First-principles data

Within r²SCAN+rVV10, a polar o-phase (Pca21) HfO2 (010) film with 5 layers of metal ions and vacuum on both sides (polar axis along c, clean surfaces) (remark: not checked against measurements; it may have no barrier to the lower form; only metastable) is found to have an average cation Bader charge in cation layer 1 (counted from the surface with the higher vacuum level) of 2.57 e, an average cation Bader charge in cation layer 2 (counted from the surface with the higher vacuum level) of 2.65 e, an average cation Bader charge in cation layer 3 (counted from the surface with the higher vacuum level) of 2.66 e, an average cation Bader charge in cation layer 4 (counted from the surface with the higher vacuum level) of 2.66 e and an average cation Bader charge in cation layer 5 (counted from the surface with the higher vacuum level) of 2.59 e.
Within r²SCAN+rVV10, a polar o-phase (Pca21) ZrO2 (101) film with 8 layers of metal ions and vacuum on both sides (c-axis polarization, 37 Å² cell, 3 H2O added to each surface, 1 H⁺ relocated from the positively poled to the negatively poled surface) (remark: not checked against measurements) is found to have a cation Bader charge averaged over cation layer 1 (layer 1 at the positive polar face) of 2.68 e, a cation Bader charge averaged over cation layer 2 (layer 1 at the positive polar face) of 2.68 e, a cation Bader charge averaged over cation layer 3 (layer 1 at the positive polar face) of 2.68 e, a cation Bader charge averaged over cation layer 4 (layer 1 at the positive polar face) of 2.68 e, a cation Bader charge averaged over cation layer 5 (layer 1 at the positive polar face) of 2.68 e and a cation Bader charge averaged over cation layer 6 (layer 1 at the positive polar face) of 2.68 e.